Calculations on In substituting for Mg (In_Mg) in CoMgGeO4 (Imma) (1 in every 4 substituted) with DFT (PBE) yield a calculated gap between filled and empty levels of 0.000 eV.

With DFT (PBEsol), we obtain for a neutral Si-site vacancy (V_Si) (next to 1 Ge and 3 Si) in GeSi3 (P3m1) (72 atoms/cell) a calculated gap between filled and empty levels of 0.000 eV.

With PBE+D3(BJ), we obtain for ZnCdO2 (Pmm2) (+1% biaxial strain in the (100) plane, indexed on the ordered cell) a calculated gap between filled and empty levels of 0.000 eV.

With DFT (PBE), we obtain for As substituting for S (As_S) (next to 3 W) in MoWS2Te2 (P3m1) (with 25% arsenic) a calculated gap between filled and empty levels of 0.000 eV.

Calculations on a neutral Ge vacancy (site 3 of 6) in SnGe3Si3 (Imm2) (28-atom cell) with DFT-LDA yield a calculated gap between filled and empty levels of 0.000 eV.

With HSEsol, we obtain for a neutral Mo-site vacancy (V_Mo) (next to 6 S) in Mo2S3Se (P3m1) (24 atoms/cell) (remark: doubtful: the moment doesn't fit the electron count, so bands are partly filled on this k-mesh) a calculated gap between filled and empty levels of 0.000 eV, a net spin moment of the cell of 1.5 μB and a largest spin moment on one atom of 0.222 μB.

Calculations on a neutral Pb-on-S antisite in SnPbSSe (R3m) (28-atom cell) with DFT-LDA yield a calculated gap between filled and empty levels of 0.000 eV.

Calculations on a neutral Te vacancy in 2H-MoTe2 (P63/mmc) (24-atom cell) with DFT (PBE) yield a calculated gap between filled and empty levels of 0.145 eV.